DFT results

Formula & System & Theory & Remark & Core-level Ag 3d binding-energy shift (relative to Ag on Zn's site at charge -1) [eV] & Initial-state part of the Ag 3d shift (relative to Ag on Zn's site at charge -1) [eV] & Final-state (screening) part of the Ag 3d shift (relative to Ag on Zn's site at charge -1) [eV] \\
\hline
wurtzite ZnO & (Ag_Zn–S_O) defect complex, charge +3, atom: Ag with 3 O at 2.27 to 2.73 Å, 1 S at 2.32 Å and 4 Zn at 2.54 to 2.81 Å, part of the defect & r2SCAN ΔSCF & such values missed their lab check, which had only other elements & 3.65 & 4.31 & -0.66 \\